Calculated properties

## Al2PAs (#166), +2.4% biaxial strain in the (0001) plane
r2SCAN results
lowest optical-branch frequency at the BZ center (negative for an imaginary mode): 72.58 cm^-1

## Mn3FeAl4 (#123)
HSE06 results
remark: doubtful: it relaxed to a cell whose proportions differ from the given one's by over 8%
lowest optical-branch frequency at the BZ center (negative for an imaginary mode): 88.28 cm^-1

## Cs2Ag2Cd2Te3Se (#5)
r2SCAN+D3(BJ)-ATM results
electron effective mass: 0.19 mₑ

## Hf10PbSi (#12), on the lattice of Ti10PbSi
BLYP results
density of states within about 0.4 eV of the Fermi energy: 0.841 states/eV per atom

## HfSn2S3Se3 (#156)
optB88-vdW results
V/N: 24.9 Å3/atom

## Bi2SiO5 (Cmc21), -3% uniaxial strain along [100]
optB88-vdW results
strain energy: 4.150 meV per atom
applied uniaxial stress (σ > 0 for tension): -2.986 GPa

## BaSrLu2Se6 (#8), on the lattice of BaSrSc2Se6
HSE06 results
calculated energy band gap: 2.71 eV

## CaMg2Al2Se6 (#1)
WC results
enthalpy of formation: -1.11 eV/atom

## Be3Cd3S5Se (#156)
r2SCAN results
remark: doubtful
phonon thermal conductivity along the c-axis at room temperature: 1.677 W/(m·K)

## Ra2Ba3SrSe6 (#8)
HSE06 results
mean separation ⟨d⟩ between strontium and its 6 closest neighbors: 3.227 Å
mean separation ⟨d⟩ between barium and its 6 closest neighbors: 3.312 Å

## K2Ca2IBr5 (#1)
r2SCAN results
highest phonon frequency at q = 0 for the cell used in the calculation: 212.7 cm^-1
E_mix (ref. KCaBr3 and KCaI3, both R-3): 3.514 meV per atom

## In2SeS (R3m)
GAM results
remark: doubtful: it relaxed to a cell whose proportions differ from the given one's by over 8%
V/N: 29.4 Å3/atom